DFT results

SevenNet-0+D3(BJ) (machine-learned potential) predicts that orthorhombic tridymite (SiO2) (C2221) (+3% uniaxial strain along [010]) has an energy difference ΔE with respect to the unstrained lattice of 3.102 meV/atom and a tension-positive uniaxial stress of 2.328 GPa.
PET-OMat-S (machine-learned potential) gives Cr4AlSnC2 (P-6m2, hexagonal) (+2.4% biaxial strain in (0001), no Poisson relaxation) an energy difference ΔE with respect to the unstrained lattice of 12.81 meV/atom and a ⟨σ∥⟩ (tension positive) of 6.652 GPa.
PET-OMAD-S (machine-learned potential) predicts that PbSiGe2 (Pmm2, orthorhombic) (+3% uniaxial strain parallel to [100]) has an energy difference ΔE with respect to the unstrained lattice of 4.900 meV/atom and a tension-positive uniaxial stress of 2.058 GPa.
PET-OMAD-S+D3(BJ) (machine-learned potential) gives CaCdBr4 (P2/m, monoclinic) (+3% [001] uniaxial strain, lateral dimensions fixed) an energy difference ΔE with respect to the unstrained lattice of 3.170 meV/atom and a tension-positive uniaxial stress of 1.175 GPa.
PET-OMAD-S (machine-learned potential) predicts that Sn2GeSi (P-4m2) (+0.5% uniaxial strain along [110]) has an energy difference ΔE with respect to the unstrained lattice of 0.111 meV/atom and a tension-positive uniaxial stress of 0.260 GPa.
GFN1-xTB (tight binding) gives Ga2AlP3 (Imm2, orthorhombic) (+4.5% shear deformation between [001] and [100]) an energy difference ΔE with respect to the unstrained lattice of 6.955 meV/atom and a tangential stress of 2.252 GPa.
PET-OMat-S (machine-learned potential) gives a two-dimensional crystal of NbPtS4 (+1.2% equibiaxial in-plane strain) an energy difference ΔE with respect to the unstrained lattice of 1.904 meV/atom and a mean in-plane 2D stress (positive = tensile) of 0.712 N/m.
PET-OMAD-S (machine-learned potential) predicts that β-MoSi2 (P6222) (+1.6% uniaxial strain along [1-100]) has an energy difference ΔE with respect to the unstrained lattice of 3.386 meV/atom and a tension-positive uniaxial stress of 5.010 GPa.
GGA-PBE gives AlTaO4 (Cmmm, orthorhombic) ((100) plane strained biaxially by -1%) an energy difference ΔE with respect to the unstrained lattice of 4.186 meV/atom and a ⟨σ∥⟩ (tension positive) of -6.013 GPa.
rev-vdW-DF2 predicts that Mo2SeTe3 (P-6m2) (-3% biaxial strain in the (0001) plane, other dimensions held) (remark: doubtful) has an energy difference ΔE with respect to the unstrained lattice of 25.23 meV/atom.
PET-MAD-S 1.6 (machine-learned potential) predicts that Ta5NbV2C8 (P2/m, monoclinic) (+1.5% [100] uniaxial strain, lateral dimensions fixed) has an energy difference ΔE with respect to the unstrained lattice of 3.209 meV/atom and a tension-positive uniaxial stress of 6.388 GPa.
PET-OMat-S (machine-learned potential) predicts that La2Ni8AlGa (P-6m2, hexagonal) (+6.75% shear deformation between [1-100] and [0001]) has an energy difference ΔE with respect to the unstrained lattice of 11.46 meV/atom and a tangential stress of 3.596 GPa.
LDA predicts that Ba2TiSnO6 (P4/mmm, tetragonal) (-2.25% biaxial strain in (001), no Poisson relaxation) has an energy difference ΔE with respect to the unstrained lattice of 19.31 meV/atom and a ⟨σ∥⟩ (tension positive) of -11.33 GPa.
MACE-MPA-0 (machine-learned potential) predicts that NdZnSbO (P4/nmm, tetragonal) (+1.5% biaxial strain in (001), no Poisson relaxation) has an energy difference ΔE with respect to the unstrained lattice of 5.218 meV/atom and a ⟨σ∥⟩ (tension positive) of 2.513 GPa.
MACE-MPA-0 (machine-learned potential) gives Ni3TeO6 (R3, rhombohedral) ((0001) plane strained biaxially by -1%) an energy difference ΔE with respect to the unstrained lattice of 2.343 meV/atom and a ⟨σ∥⟩ (tension positive) of -3.525 GPa.
GGA-PBE gives Hf2CN (P4/mmm, tetragonal) (+3% biaxial strain in (100), no Poisson relaxation) (remark: doubtful) an energy difference ΔE with respect to the unstrained lattice of 39.82 meV/atom.